Computed values

Task: estimate the PBEsol+U+SOC result for the neutral point defect v<sub>Au</sub> in Au1 Cu4 Gd1 (space group F-43m) (24-atom cell).
Answer: DOS within ~0.4 eV of E<sub>F</sub> 0.453 states/eV per atom, total spin magnetic moment of the cell 28.48 μ_B, maximum site-projected spin moment 6.874 μ_B and largest magnitude of the atomic orbital moment μ<sub>L</sub> 0.006 μ_B

Task: estimate the hybrid DFT (HSE06) result for the point defect Ti<sub>In</sub> in InAs (indium arsenide) (1 in 16).
Answer: calculated largest energy gap near the Fermi level 0.373 eV, calculated highest occupied to lowest unoccupied eigenvalue gap 0.308 eV, total spin magnetic moment of the cell 1 μ_B and maximum site-projected spin moment 0.880 μ_B
Experiment gives undoped InAs (zinc blende, F-43m) a band gap of 0.36 eV.

Task: estimate the DFT (r2SCAN) result for a (1 0 0)-oriented surface of S1 Se1 Te1 Zn3 (space group Imm2) (4.0 Å film).
Answer: VBM depth below vacuum 5.45 eV

Task: estimate the HISS result for Ga5 Rh1 Zr3 (space group P31m).
Answer: DOS within ~0.4 eV of E<sub>F</sub> 0.291 states/eV per atom